[r²SCAN] SnIF (Ama2): crystallographic density D_x = 4.83 g cm⁻³, energy above the convex hull of competing phases = 45 meV per atom, energy of cohesion = 3.23 eV per atom